Calculated properties

At the PBEsol level, tetragonal Ta$_{4}$Zr$_{2}$TiHfGe$_{4}$ in P4mm (1 + 1 superlattice) shows a volume per atom of 17.8 Å^3/atom.
According to r²SCAN, CsKRbAu3As2 in R-3m (2 + 2 superlattice) has a volume per atom of 30.2 Å^3/atom.